Simulation summary

Within rev-vdW-DF2, the elementary step RuO4* → RuO3* + O* on Si-covered Ru(0001) with 11.8 preadsorbed Si atoms per nm² (surface cell area 1.02 nm²) (remark: this method missed its lab check on clean surfaces' barriers; it may split as it lands; the layer has a lower arrangement that the search missed; the barrier may be too high, as the path starts above the reactants' lowest state; the saddle has no imaginary mode on a rigid slab; the surface itself rearranges; the layer rearranges into a lower form than its reference) is found to have an E_a from the adsorbed reactant of 0.39 eV.
Within HSE, lanthanum ditelluride [No. 28] (relaxed using the r2SCAN functional, b the shortest axis and c the longest) (remark: without dispersion, so weakly bound layers or chains may lie too far apart; its Fermi surface is small, so slight doping could change this greatly) is found to have a ballistic-limit conductance per cross-sectional area, current crossing the (001) plane of 0.00226 ×10¹⁵ S/m², a ballistic-limit conductance per cross-sectional area, current crossing the (100) plane of 0.0115 ×10¹⁵ S/m², a ballistic-limit conductance per cross-sectional area, current crossing the (010) plane of 0.00835 ×10¹⁵ S/m², a ballistic-limit conductance per cross-sectional area, current crossing the (110) plane of 0.00820 ×10¹⁵ S/m², a ballistic-limit conductance per cross-sectional area, current crossing the (101) plane of 0.00865 ×10¹⁵ S/m² and a ballistic-limit conductance per cross-sectional area, current crossing the (011) plane of 0.00765 ×10¹⁵ S/m².
An O atom (bonded to 1 In, 1 Ga and 1 Zn; 2.82 Å from the defect) at an O vacancy holding one H (charge -1; as H on metal; the missing O was bonded to 1 In, 1 Ga and 1 Zn; nearest metals Ga at 2.1 Å, Zn at 2.3 Å, Zn at 3.1 Å, In at 3.4 Å and Zn at 3.5 Å) in amorphous In-Ga-Zn oxide (In:Ga:Zn = 1:3:6) was studied in r²SCAN (remark: such values missed their lab check; a learned potential made the glass; it may ionize in a larger cell; metals trap two of the electrons, and in HSE06 such forms are almost never as stable as charge +1), where its ¹⁷O NMR quadrupolar coupling parameter C_Q equals 4.27 MHz and its electric field gradient asymmetry parameter equals 0.82.
the gas-phase dissociative ionization e⁻ + SnH2(OH)2 → SnH(OH)2 + H⁺ + 2 e⁻ was studied in r²SCAN-D4//ωB97X-D3(BJ) (remark: not checked against measurements), where its 0 K thermochemical limit for the reaction equals 16.51 eV.
single Hf atom on freestanding pristine monolayer 1T-TiS2 was studied in HSE06+rVV10 on r²SCAN+rVV10 geometries (remark: the same calculation in r2SCAN+rVV10 missed its lab check), where its saddle-point energy for permeation relative to the free atom equals -5.22 eV.
A C atom (bonded to 3 H and Al; one of 2 alike) of intact adsorbed AlMe2Cl on OH-covered 4H-SiC (0001) face (one OH per topmost silicon atom) (coverage 1.02 × 10¹⁴ cm⁻²) was studied in r²SCAN on r²SCAN+rVV10 geometries (remark: an idealized termination), where its ground-state Bader charge of C equals -0.72 e, its C Bader charge (core-hole state, incl. hole charge) equals -1.37 e, its Bader electrons gained by the adsorbate upon core-hole creation (overestimates the charge transfer) equals 0.08 and its peak-to-peak variation of the initial-state carbon 1s shift among like atoms equals 0.20 eV.
An O atom (bonded to 3 In; 2.63 Å from the defect) at an O vacancy holding one H (charge +1; as H on metal; the missing O was bonded to 4 In; nearest metals In at 2.2 Å, In at 2.2 Å, In at 2.5 Å, In at 3.1 Å and Zn at 3.4 Å) in amorphous In-Ga-Zn oxide (In:Ga:Zn = 10:1:1) was studied in r²SCAN (remark: not checked against measurements; a learned potential made the glass; without the cell's charged background, about 0.2 eV higher per unit of positive charge; with the core hole its sign may differ), where its O 1s XPS binding energy shift (initial-state approximation) referenced to the mean of all O sites in the defect-free film equals -0.53 eV and its defect-induced initial-state shift in the O 1s binding energy of the same atom equals 0.09 eV.
MoO2Cl2 adsorbed on AlN(0001) with a mixed 3:1 NH2:NH3 termination, one group on every top Al atom (1.00 nm² supercell) was studied in transition-state theory on rev-vdW-DF2//r²SCAN+rVV10 (remark: not checked against measurements; includes a surface proton's move; the polar slab has an unscreened field), where its log10 of the molecular desorption rate constant in s⁻¹ at 150 °C equals 12.6.
Within a mean-field microkinetic model on optB88-vdW//rev-vdW-DF2 (worse than guessing on published processes), thermal ALD of Mo on Mo(110) from MoH2Cp2, then NH3, then H2 (doses: 10 Pa for 2 s then 100 Pa for 10 s then 100 Pa for 10 s, with 5 s purges) (remark: this model missed its lab check; the model has no sink for the precursor's carbon, so any that stays limits growth; no growth of Mo, with solid C favoured; that may be false, as this functional puts deposition too far uphill) is found to have a net number of Mo atoms deposited per unit area per cycle at 100 °C of 0.00 atoms/nm², a net number of Mo atoms deposited per unit area per cycle at 300 °C of 0.00 atoms/nm² and a net number of Mo atoms deposited per unit area per cycle at 400 °C of 0.029 atoms/nm².
Within RPBE//rev-vdW-DF2, the reaction Al(EtCp)Cl* → Al(EtCp)* + Cl* on Al/Co-terminated CoAl(110) (remark: this method puts whole depositions too far uphill) is found to have a Δ_rE for separately adsorbed species of -0.27 eV.
a Ga dangling bond back-bonded to three N atoms near the interface of SiO2 on the polar faces of GaN (0.7 Å into the GaN from interface 1, the Ga face, (0001), of GaN against SiO2, total charge 0, reaction: Ga-H + H′2 → Ga-H′ + HH′) was studied in r²SCAN+rVV10 (remark: one path at one site in one model; an end point may not be fully relaxed; the path dips below its end; not checked against measurements), where its energy of reaction (final minus initial state) equals -0.44 eV.
The etch step (*N)3Si(NH2) + HF(g) → (*N)3SiF + NH3(g) (HF replacing NH2) on β-Si3N4(10-10) (NH2: 4.5 nm⁻², NH: 4.5 nm⁻²) (1.32 nm² surface cell) was studied in r²SCAN+rVV10 (remark: the saddle covers only a later part of the step), where its zero-point energy correction to the barrier relative to the adsorbed reactant equals 0.09 eV and its ZPE correction to E_TS (referenced to the separated reactants) equals 0.15 eV.